{"formula": "gaseous Rh(SiHCl2)Cl2", "xc": "ωB97M-V//ωB97X-D3(BJ)", "remark": "a ground state's spin is unsure", "singlet–triplet gap (ET − ES) [kJ/mol]": 0.5}
{"formula": "w-AlN", "case": "Ge-Ti pair (GeAl–TiAl), charge +1, spin 1/2, about Cs symmetry, nucleus: Al with 4 N at 1.87 to 1.90 Å, 3.16 Å from the atom with the most spin, mean of 2 alike", "xc": "r²SCAN on HSE06 geometries", "remark": "the isotropic part lacks core polarization", "²⁷Al Fermi contact coupling A_iso [MHz]": 11.1, "²⁷Al dipolar hyperfine coupling b (A∥ = a_iso + 2b) [MHz]": 0.94}
{"formula": "MgAl2O4 spinel", "sg": "Fd-3m", "case": "interstitial Ta", "xc": "G0W0 from r²SCAN + r²SCAN relaxation energies", "remark": "a lower state may be missing; spin-orbit coupling matters here, and is left out; less sure for a partly filled d or f shell; the host's gap may be too narrow; not converged with the cell's size; not checked against measurements", "(0/-1) charge transition level above the VBM [eV]": 7.75}
{"formula": "amorphous In-Ga-Zn oxide (In:Ga:Zn = 3:2:1)", "case": "O atom (bonded to 2 In and 1 Ga; 3.38 Å from the defect) at an O vacancy (charge 0; the missing O was bonded to 3 In; nearest metals In at 1.7 Å, In at 2.0 Å, In at 2.3 Å, Ga at 3.0 Å and Ga at 3.5 Å)", "xc": "LAK on r²SCAN geometries", "remark": "such values missed their lab check; a learned potential made the glass", "¹⁷O C_Q [MHz]": 5.12}